First-principles data

Within MS-PBEl, monoclinic Pt4Se6TeS (#8) is found to have a density of states N(E) averaged over approximately EF ± 0.4 eV of 0.274 states/eV per atom. Within DFT-PBEsol, a neutral Y vacancy (site 2 of 2) in Y3TaPt12 (P4/mmm) (32-atom cell) is found to have a density of states N(E) averaged over approximately EF ± 0.4 eV of 0.608 states/eV per atom. Within SOGGA, tetragonal Ba2Au (#139) is found to have a density of states N(E) averaged over approximately EF ± 0.4 eV of 0.945 states/eV per atom. A thallium atom occupying a rubidium lattice site (site 1 of 2) in rhombohedral Rb2LiVCl6 (#166) (1 in 8) was studied in DFT (r2SCAN) (remark: doubtful), where its density of states N(E) averaged over approximately EF ± 0.4 eV equals 0.200 states/eV per atom. Within DFT (r2SCAN), rhombohedral Sc4Ni2ZnGa (#166) is found to have a density of states N(E) averaged over approximately EF ± 0.4 eV of 0.648 states/eV per atom. tetragonal La5SiTe4 (#87) was studied in HSE12s, where its density of states N(E) averaged over approximately EF ± 0.4 eV equals 0.447 states/eV per atom. A neutral B interstitial in AgAl5 (P3m1) (48-atom cell) was studied in DFT (LDA), where its density of states N(E) averaged over approximately EF ± 0.4 eV equals 0.364 states/eV per atom. Within DFT-PBEsol, orthorhombic HfZr2PtAu2Al3 (#38) is found to have a density of states N(E) averaged over approximately EF ± 0.4 eV of 0.426 states/eV per atom, a G_Hill of 74.28 GPa, an E_VRH of 192.2 GPa and a ν (Hill average) of 0.294. Within BEEF-vdW, a silicon atom occupying a gallium lattice site (11-fold site) in hexagonal Ti2RhGa3 (#194) (1 in 18) is found to have a density of states N(E) averaged over approximately EF ± 0.4 eV of 0.588 states/eV per atom. Within HSE12s, monoclinic ZrTaW2C4 (#11) is found to have a density of states N(E) averaged over approximately EF ± 0.4 eV of 0.190 states/eV per atom. Within mBEEF, monoclinic W2NiP3 (#12) is found to have a density of states N(E) averaged over approximately EF ± 0.4 eV of 0.423 states/eV per atom. A mercury atom occupying a gold lattice site (site 1 of 4) in tetragonal Mg2Au9Zn (#123) (1 in 18) was studied in hybrid DFT (HSE06) (remark: doubtful), where its density of states N(E) averaged over approximately EF ± 0.4 eV equals 0.232 states/eV per atom. SrLa2InN (P4/mmm) was studied in hybrid DFT (HSE06), where its density of states N(E) averaged over approximately EF ± 0.4 eV equals 0.383 states/eV per atom. Within OFR2, Si substituting for Ga in BaPd3Ga2 (P6/mmm) (1 in 12) is found to have a density of states N(E) averaged over approximately EF ± 0.4 eV of 0.379 states/eV per atom. tetragonal Hf14ReTe10 (#87) was studied in DFT (LDA), where its density of states N(E) averaged over approximately EF ± 0.4 eV equals 0.472 states/eV per atom. Within DFT (r2SCAN), P substituting for Se (site 5 of 7) in V2Sn2SSe7 (Cm) (7.14% P) is found to have a density of states N(E) averaged over approximately EF ± 0.4 eV of 0.406 states/eV per atom, a spin polarization around the Fermi energy of 44.38 %, a total spin magnetic moment of the cell of 3.217 μB and a highest spin moment of any atom of 1.286 μB. A cadmium atom occupying an indium lattice site (next to 4 S) in rhombohedral ordered In3Se1.5S2.5 (#160) (1 in 12) was studied in DFT-PBEsol, where its density of states N(E) averaged over approximately EF ± 0.4 eV equals 0.268 states/eV per atom. Within SCAN+rVV10, MoPt2-type WPt2 is found to have a density of states N(E) averaged over approximately EF ± 0.4 eV of 0.468 states/eV per atom. Within r2SCAN+SOC, a scandium atom occupying a zirconium lattice site in tetragonal Zr2Co (#140) (1 in 16) is found to have a density of states N(E) averaged over approximately EF ± 0.4 eV of 1.021 states/eV per atom. Within hybrid DFT (HSE06), a neutral aluminum vacancy defect in cubic Zn7Al (#225) (32-atom cell) (remark: doubtful) is found to have a density of states N(E) averaged over approximately EF ± 0.4 eV of 0.287 states/eV per atom. Within HSE06+D3(BJ), HfZr3Se6Te2 (P3m1) is found to have a density of states N(E) averaged over approximately EF ± 0.4 eV of 0.124 states/eV per atom. Within GAM, cubic Ti4Cu2O (#227) is found to have a density of states N(E) averaged over approximately EF ± 0.4 eV of 0.940 states/eV per atom, a spin polarization around the Fermi energy of -4.61 % and a highest spin moment of any atom of 0.201 μB. In substituting for Al in Sc2AlN (P63/mmc) (1 in 8) was studied in DFT (r2SCAN), where its density of states N(E) averaged over approximately EF ± 0.4 eV equals 0.504 states/eV per atom. Within DFT (r2SCAN), tetragonal Ti3RuPd4 (#123) is found to have a density of states N(E) averaged over approximately EF ± 0.4 eV of 0.505 states/eV per atom. Within rMGGAC, 1T-PtSe2 (#164) is found to have a density of states N(E) averaged over approximately EF ± 0.4 eV of 0.165 states/eV per atom. Within hybrid DFT (HSE06), orthorhombic TiTaAl4 (#63) is found to have a density of states N(E) averaged over approximately EF ± 0.4 eV of 0.328 states/eV per atom. Within hybrid DFT (HSE06), neutral antisite titanium on the vanadium sublattice (site 4 of 4) in triclinic Ti2V8GeSi5 (#1) (32-atom cell) is found to have a density of states N(E) averaged over approximately EF ± 0.4 eV of 0.555 states/eV per atom. Within PBEsol+D3(BJ), tetragonal SrSnS2F (#129) is found to have a density of states N(E) averaged over approximately EF ± 0.4 eV of 0.194 states/eV per atom. Cd substituting for In (site 1 of 3) in Sr5In3 (Fmmm) (1 in 12) was studied in N12, where its density of states N(E) averaged over approximately EF ± 0.4 eV equals 1.054 states/eV per atom. triclinic Ti2NbPd8 (#2) was studied in DFT (r2SCAN), where its density of states N(E) averaged over approximately EF ± 0.4 eV equals 0.546 states/eV per atom. Within mBEEF, Sc8As3PSb4 (I4/mmm) is found to have a density of states N(E) averaged over approximately EF ± 0.4 eV of 0.134 states/eV per atom. Within DFT (r2SCAN), Ti substituting for Zr in Mg2ZrNi9 (R-3m) (1 in 4) is found to have a density of states N(E) averaged over approximately EF ± 0.4 eV of 0.877 states/eV per atom.